Calculated properties

At the r2SCAN level, tetragonal Zr2K2Rb4Se2BrClF8 in #99 shows an atomic volume of 25.7 Å³ per atom. At the r²SCAN+U level, Mn2Rh2S5 in Pca21 shows an atomic volume of 18.1 Å³ per atom. According to r²SCAN+rVV10, La2Zn3P4 in P21/m has an atomic volume of 21.3 Å³ per atom. At the r²SCAN+rVV10 level, monoclinic TaRuHfO7 in #9 shows an atomic volume of 11.7 Å³ per atom. At the r2SCAN level, orthorhombic Ti3C in #60 shows an atomic volume of 14.4 Å³ per atom. At the r2SCAN level, monoclinic InCoV4CaSi in #12 shows an atomic volume of 16.1 Å³ per atom. According to r2SCAN, monoclinic ReOsCN3 in #4 has an atomic volume of 9.1 Å³ per atom. At the r²SCAN+U level, rhombohedral InFeCoO4 in #160 shows an atomic volume of 11.9 Å³ per atom. According to r²SCAN+rVV10, ScS2 in Pnma has an atomic volume of 21.5 Å³ per atom. At the r2SCAN level, monoclinic MnV3Hf2H2 in #12 shows an atomic volume of 12.7 Å³ per atom. At the r²SCAN+U level, Mn3W2O8 in C2/c shows an atomic volume of 12.9 Å³ per atom. According to r²SCAN+rVV10, monoclinic CrMg5As4 in #6 has an atomic volume of 20.6 Å³ per atom.